MS-PBEl gives zinc-blende BeS [F-43m] (-3% biaxial strain in the (001) plane) a volume of 14.0 A^3/atom.
N12 gives NbGeP [P4/nmm] a volume of 15.2 A^3/atom.
r²SCAN gives monoclinic wolframite NbO₄Sc a volume of 11.7 A^3/atom.
PET-OMat-S (machine-learned potential) predicts that Zr2CoSi2 [C2/m] (-3% uniaxial strain along [100]) has a volume of 15.8 A^3/atom.
r²SCAN predicts that BCaCu [P6̄m2] has a volume of 16.0 A^3/atom.
rev-vdW-DF2 gives NNbTa [P4/nmm] a volume of 13.0 A^3/atom.
r²SCAN gives NSY₂ [P6₃/mmc] a volume of 17.9 A^3/atom.
GGA-PBEsol predicts that BiInNi [F4̄3m] has a volume of 21.3 A^3/atom.